With DFT (r2SCAN), we obtain for CdIn2SnAs3P in Cm a mean As–neighbor distance (4 nearest neighbors) of 2.640 Å and a mean P–neighbor distance (4 nearest neighbors) of 2.564 Å.

With HSE03, we obtain for fluorine incorporated on the nitrogen sublattice in trimanganese dinitride (Mn3N2) in I4/mmm (1 out of 16) a total spin moment per cell of 0.413 μB and a largest atomic spin magnetic moment of 3.680 μB.